DFT results

| compound | symmetry | theory | RPA energy relative to the other polymorph [meV atom⁻¹] |
|---|---|---|---|
| boron nitride | F4̄3m, no. 216 | the RPA on two polymorphs (on r2SCAN's orbitals) | -14 |